A Hf atom (bonded to 6 O at 1.95 to 2.23 Å and 1 H at 2.43 Å; bonded to the added H; 1.1 Å into the monoclinic HfO2 from the interface) at interstitial H (charge -1; 0.8 Å into the amorphous SiO2 from the interface) in a stack of monoclinic HfO2(001) on amorphous SiO2 was studied in HSE06 ΔSCF (remark: atoms' shifts narrowly missed their lab check; one small model of the interface; the frozen core made Hf's shifts 21% too large in test molecules), where its change in the same atom's Hf 4f binding energy on introducing the defect equals -0.41 eV. Within HSE06 ΔSCF on r2SCAN geometries, a pair made of a Si atom occupying a Hf lattice site and a native O interstitial in monoclinic hafnium oxide (space group P2$_{1}$/c) (charge -2, on the O site with 3 Hf at 2.04 to 2.14 Å, atom: Hf with 8 O at 2.04 to 2.34 Å, 1.9 Å from the defect) (remark: such values missed their lab check, which had only other elements; the frozen core may make Hf's shifts 10 to 20% too large) is found to have a Hf 4f core-level shift (CLS) referenced to the ideal bulk crystal of -0.54 eV. A Hf atom (bonded to 8 O at 2.03 to 2.76 Å; 2.3 Å into the amorphous HfO2 from the interface) in a stack of amorphous HfO2 on amorphous Al2O3 was studied in r2SCAN ΔSCF on HSE06 geometries (remark: atoms' shifts narrowly missed their lab check; one small model of the interface; the frozen core made Hf's shifts 21% too large in test molecules), where its hafnium 4f binding energy minus its average over the interior of the amorphous HfO$_{2}$ layer equals 0.41 eV. Within HSE06 ΔSCF on r2SCAN geometries, an Y atom occupying a Hf lattice site in ordered Hf$_{0.5}$Zr$_{0.5}$O$_{2}$ (space group Pc) (polar orthorhombic phase, Hf and Zr in alternate (001) planes, charge -1, atom: Hf with 7 O at 2.00 to 2.27 Å, 3.8 Å from the defect) (remark: such values missed their lab check, which had only other elements; the frozen core may make Hf's shifts 10 to 20% too large) is found to have a Hf 4f core-level shift (CLS) referenced to the ideal bulk crystal of -0.22 eV. Within HSE06 ΔSCF, a Hf atom (bonded to 7 O at 1.94 to 2.31 Å; 3.8 Å from the defect's centre; 1.4 Å into the orthorhombic Hf0.5Zr0.5O2 from the interface) at interstitial H (charge +1; 1.4 Å into the amorphous SiO2 from the interface) in a stack of Hf$_{0.5}$Zr$_{0.5}$O$_{2}$ (orthorhombic, (100) orientation) on SiO$_{2}$ (amorphous) (remark: atoms' shifts narrowly missed their lab check; one small model of the interface; the alloy is an ordered stand-in; the frozen core made Hf's shifts 21% too large in test molecules) is found to have a change in the same atom's Hf 4f binding energy on introducing the defect of 0.20 eV. Within LAK ΔSCF on r2SCAN geometries, a Hf atom (bonded to 6 O at 1.99 to 2.24 Å and 1 Cl at 2.90 Å; bonded to the added Cl; 3.0 Å into the amorphous HfO2 from the electrode's outer plane) at Cl on N's site (in the electrode's outer plane) in a stack of TiN(001)/a-HfO$_{2}$/TiN(001) MIM structure with 5.2 added oxygen atoms per nm² (remark: atoms' shifts narrowly missed their lab check; one small model of the interface; the stack has a lower, rebuilt form; includes a wider rearrangement of the stack; atoms move off their sites; the shift's zero is unsure by a few tenths of an eV; the frozen core made Hf's shifts 21% too large in test molecules) is found to have a Hf 4f core-level shift relative to the mean binding energy 3 to 5.5 Å from the metal in defect-free amorphous HfO$_{2}$ of 0.37 eV.